DFT (r2SCAN) run on monoclinic Ta4Si (space group C2/m, #12) finished: ΔEf = -0.30 eV per atom
r2SCAN+DMFT at 600 K, paramagnetic run on tetragonal LiCrN2 (space group I-42d, #122), double counting: following, bands: r2scan, kelvin: 600 finished: paramagnetic DMFT band gap = 0.0 eV, effective mass enhancement from dynamical mean-field theory = 1.50, linear specific-heat coefficient γ (DMFT, per f.u.) = 10.8 mJ/(mol K²), largest screened local moment along one axis from paramagnetic DMFT = 0.48 Bohr magnetons, max. local √⟨m_z²⟩ (DMFT) = 1.82 Bohr magnetons
r2SCAN+U run on CoGaNbO6 (space group Pc) finished: V/N = 9.9 Å3/atom
DFT (r2SCAN) run on tetragonal TiFe4Si3 (space group P4/mmm, #123), (112) surface plane, ISPIN = 1 finished: surface energy σ = 2.58 J m⁻²